Simulation summary

tetragonal WMn₂Si (space group P4/mmm, #123), neutral Mn on the Si site, 32-atom host supercell by r2SCAN+rVV10 (remark: doubtful: the moment doesn't fit the electron count, so bands are partly filled on this k-mesh) -> total magnetization of the cell 1.963 μB, largest local magnetic moment (spin contribution) 2.803 μB
orthorhombic BaAl₄S₇ (space group Pmn2₁, #31), P at the S position (site 3 of 4), 1 in every 14 substituted by HLE17 -> total magnetization of the cell 1 μB, largest local magnetic moment (spin contribution) 0.415 μB
tetragonal TiSi₄C₅ (space group I-4, #82), neutral vacancy on the Ti sublattice, 40-atom host supercell by AM05 -> total magnetization of the cell 2 μB, largest local magnetic moment (spin contribution) 0.203 μB
monoclinic Zn₄SnGeO₈ (space group C2/m, #12), neutral vacancy on the Zn sublattice (6-fold site), 28-atom host supercell by PBEsol (remark: doubtful: the moment doesn't fit the electron count, so bands are partly filled on this k-mesh) -> total magnetization of the cell 1.844 μB, largest local magnetic moment (spin contribution) 0.336 μB
orthorhombic anhydrous zinc sulfate (space group Pnma, #62), As at the O position (site 2 of 3), 6.25% As-doped by PBEsol -> total magnetization of the cell 1 μB, largest local magnetic moment (spin contribution) 0.375 μB
rhombohedral InGa₅AlAs₇ (space group R3m, #160), neutral vacancy on the As sublattice (site 5 of 7), 42-atom host supercell by PBEsol (remark: doubtful) -> total magnetization of the cell 0.095 μB, largest local magnetic moment (spin contribution) 0.012 μB
AgCNS (space group C2/c), Sb substituting for S, 1 in 8 by r²SCAN -> total magnetization of the cell 1 μB, largest local magnetic moment (spin contribution) 0.127 μB
Ni2SiO4 (space group Fd-3m), Te substituting for Ni, 1 in 8 by r2SCAN+rVV10 -> total magnetization of the cell 14 μB, largest local magnetic moment (spin contribution) 1.686 μB
cubic barium metastannate, Gd at the Ba position, 12.5% Gd-doped by r²SCAN (remark: doubtful) -> total magnetization of the cell 7.037 μB, largest local magnetic moment (spin contribution) 6.967 μB
rhombohedral In₃Al₅P₈ (space group R3m, #160), neutral native Al interstitial, 48-atom host supercell by HSE06 (remark: doubtful) -> total magnetization of the cell 0.500 μB, largest local magnetic moment (spin contribution) 0.034 μB
rhombohedral indium gallium zinc oxide (space group R3m, #160), Pb at the In position, 1 in every 4 substituted by PBEsol (remark: doubtful: the k-mesh, or the interpolation on it, may be too coarse) -> total magnetization of the cell 0.125 μB, largest local magnetic moment (spin contribution) 0.024 μB
tetragonal MgZnO₂ (space group P-4m2, #115), neutral vacancy on the Mg sublattice, 32-atom host supercell by vdW-DF2 -> total magnetization of the cell 2 μB, largest local magnetic moment (spin contribution) 0.379 μB
rhombohedral Ba₂BiNbO₆ (space group R3, #146), neutral vacancy on the Ba sublattice (site 1 of 2), 30-atom host supercell by SCAN+rVV10 (remark: doubtful) -> total magnetization of the cell 0.316 μB, largest local magnetic moment (spin contribution) 0.095 μB
orthorhombic Pb₃SnS₄ (space group Amm2, #38), neutral Sn on the S site (next to 3 Pb and 2 Sn), 24-atom host supercell by r2SCAN+rVV10 -> total magnetization of the cell 1.925 μB, largest local magnetic moment (spin contribution) 0.341 μB
baddeleyite-type TiO2 (space group P21/c), Cu substituting for Ti, 1 in 8 by EV93 -> total magnetization of the cell 1 μB, largest local magnetic moment (spin contribution) 0.393 μB
tetragonal Mg₂SiTe₄ (space group I-42m, #121), As at the Te position, 1 in every 20 substituted by AM05 -> total magnetization of the cell 1 μB, largest local magnetic moment (spin contribution) 0.322 μB
lithium niobite (LiNbO₂), Mn at the Li position, 12.5% Mn-doped by AM05 -> total magnetization of the cell 4.011 μB, largest local magnetic moment (spin contribution) 4.019 μB
rhombohedral ZnV₂O₄ (space group R3m, #160), neutral vacancy on the vanadium sublattice (4-fold site), 28-atom host supercell by r²SCAN -> total magnetization of the cell 11 μB, largest local magnetic moment (spin contribution) 1.452 μB
trigonal KMnSbCl₆ (space group P312, #149), neutral interstitial H, 27-atom host supercell by HLE16 -> total magnetization of the cell 16 μB, largest local magnetic moment (spin contribution) 4.728 μB
cubic strontium titanium oxide, Mn at the Ti position, 1 in every 8 substituted by mBJ -> total magnetization of the cell 3 μB, largest local magnetic moment (spin contribution) 2.509 μB
SrCuCrS3 (space group P21/m), F substituting for S (next to 3 Cr), 8.33% F by PBEsol+U -> total magnetization of the cell 13 μB, largest local magnetic moment (spin contribution) 3.667 μB
orthorhombic Mg₂SnSiN₄ (space group P222₁, #17), neutral vacancy on the Si sublattice, 32-atom host supercell by r2SCAN+D3(BJ) -> total magnetization of the cell 4 μB, largest local magnetic moment (spin contribution) 0.725 μB
beta-HfMo2O8 (space group C2/c), Ta substituting for Hf, 1 in 4 by LDA (remark: doubtful: the moment doesn't fit the electron count, so bands are partly filled on this k-mesh) -> total magnetization of the cell 0.879 μB, largest local magnetic moment (spin contribution) 0.200 μB
NaNiO6I (space group P312), neutral Ni interstitial, 27-atom cell by LDA -> total magnetization of the cell 4 μB, largest local magnetic moment (spin contribution) 0.800 μB
orthorhombic Mg₃Cd₄ZnO₈ (space group Pmm2, #25), neutral vacancy on the Mg sublattice (site 2 of 2), 32-atom host supercell by AM05 (remark: doubtful: the moment doesn't fit the electron count, so bands are partly filled on this k-mesh) -> total magnetization of the cell 1.733 μB, largest local magnetic moment (spin contribution) 0.219 μB
tetragonal Rb₄TlF₅ (space group I4, #79), neutral vacancy on the Tl sublattice, 40-atom host supercell by rMS-RPBEl -> total magnetization of the cell 1.001 μB, largest local magnetic moment (spin contribution) 0.402 μB
monoclinic GaAl₄N₅ (space group Cm, #8), neutral interstitial F, 50-atom host supercell by DD-RSH-CAM (remark: doubtful) -> total magnetization of the cell 1 μB
orthorhombic In₄P₃As (space group Pmm2, #25), neutral vacancy on the In sublattice (next to 4 P), 32-atom host supercell by r²SCAN (remark: doubtful: the moment doesn't fit the electron count, so bands are partly filled on this k-mesh) -> total magnetization of the cell 1.889 μB, largest local magnetic moment (spin contribution) 0.432 μB
GeS2 (space group I-42d), Fe substituting for Ge, 1 in 16 by r2SCAN+rVV10 -> total magnetization of the cell 4 μB, largest local magnetic moment (spin contribution) 3.136 μB
Sr3ScCrO6 (space group R-3c), N substituting for O, 1 in 24 by r²SCAN (remark: not the ground state) -> total magnetization of the cell 11 μB, largest local magnetic moment (spin contribution) 2.496 μB
Ca2FeSbO6 (space group P21/c), neutral Sb-on-Fe antisite, 40-atom cell by GAM (remark: not the ground state) -> total magnetization of the cell 13 μB, largest local magnetic moment (spin contribution) 3.777 μB
hexagonal WMo₃S₄Te₄ (space group P-6m2, #187), Br at the S position (next to 3 Mo), 1 in every 16 substituted by rVV10 (remark: doubtful) -> total magnetization of the cell 0.165 μB, largest local magnetic moment (spin contribution) 0.061 μB